Simulation summary

Formula; Symmetry; Method; Calculated bandgap [eV]
RbCdAs; P4/nmm; DFT-HSE06; 0.8